Calculated properties

Ru substituting for Al at the coincidence interface of Al3Sc(111) with N-terminated TiN(111) (1 solute per 0.87 nm², 1:4 surface unit cell match, twist angle 0°, TiN strain -3.4% and -3.4%) was studied in RPBE (remark: the same calculation in r2SCAN missed its lab check; an idealized interface, with no sites tried inside the TiN; the conductor would break within itself first), where its Δ(2γ_int) per solute atom in the Rice-Wang model, solute on the Al3Sc fracture surface (negative = embrittling) equals 0.57 eV. The ligand transfer F* + CH3COCl → Cl* + CH3COF, which hands Cl to a top Zn atom (originally bonded to 4 F and 1 O) on fluorinated ZnO(10-10) in the wurtzite structure, 11.9×10¹⁴ F/cm² (1.34 nm² surface cell) was studied in transition-state theory on ωB97M-V//r2SCAN+rVV10 (remark: r2SCAN+rVV10 missed its lab check on barriers; a higher saddle may lie on the way; the barrier may be largely the molecule's release from another site; the surface is metastable, as it has a lower form), where its log10(rate/s⁻¹) per free site, from the gas at 1 Torr and 350 °C equals 4.7. a Ga dangling bond (backed by three N) with added S near the interface of SiO2 on the polar faces of GaN (0.7 Å into the GaN from interface 1, the Ga face, (0001), of GaN against SiO2) was studied in HISS (remark: one site in one model; a lower structure may be missing; the passivant also bonds to other atoms; the same calculation in HSE06 missed its lab check), where its ε(+1/-1) − E_VBM, GaN equals 2.38 eV. The reaction GeCl4(g) + H* → GeCl3* + HCl(g) (exchange with a surface group; the two bonds swap partners) at a surface Ge atom on H-covered Ge(110) (1.36 nm² cell) was studied in RPBE//r2SCAN+rVV10 (remark: not checked against measurements), where its adsorption energy before reaction (negative if bound) equals 0.17 eV, its ΔE_rxn from the separated reactants to the separated products equals 0.22 eV, its reaction energy from separated reactants to adsorbed products, before desorption equals 0.25 eV and its desorption energy of the gaseous product equals -0.03 eV. Intact adsorbed BF3 on HfO2 (amorphous, 6.7 surface F per nm²) (surface coverage 0.84 nm⁻²) was studied in r2SCAN on r2SCAN+rVV10 geometries (remark: one small patch, and a learned potential made the glass; the surface is metastable, as it has a lower form), where its change in vacuum level on adsorption (after minus before) equals 0.42 eV. non-polar orthorhombic (Pbcn) HfO2 with Sn on 6.25% of the cation sites (clamped to the polar phase's (111) plane at +2% biaxial strain, in its own lowest orientation, one quasi-random Hf30Sn2O64 cell) was studied in HSE06 on r2SCAN+rVV10 geometries (remark: not checked against measurements), where its highest occupied level relative to that of the polar Pca2_1 film, aligned at the anions equals -0.26 eV and its CBO with respect to the polar Pca21 film, aligned at the anions equals 0.31 eV. Within DD-r2SCAN, tantalum in an interstitial position (Ta_i) in α-Al2O3 in R-3c (net spin moment: 1 μB for charge +2, 2 μB for charge +1) (remark: one charge is never the lowest (negative U); such barriers missed their lab check, and real ones can be far lower) is found to have a classical electron trapping barrier from configuration-coordinate potential energy curves, defect charge +2 before capture of 1.62 eV and a nonradiative electron capture barrier in the Marcus approximation, charge state +2 before capture of 1.58 eV. Within HISS, an O vacancy with added NH near the interface of amorphous HfO2 on amorphous SiO2 (z = 0.3 Å into amorphous HfO2, with z = 0 at interface 1) (remark: one site in one model; a lower structure may be missing; not checked against measurements) is found to have a binding energy (positive if bound) relative to a free NH radical, charge +2 before and after of 1.86 eV, an E_bind(NH) (relative to the isolated radical, Fermi energy at the VBM of amorphous HfO2, positive if exothermic) of 1.86 eV and a binding energy of NH relative to the free radical (Fermi energy at the centre of the band gap of amorphous HfO2, positive if favourable) of 5.10 eV.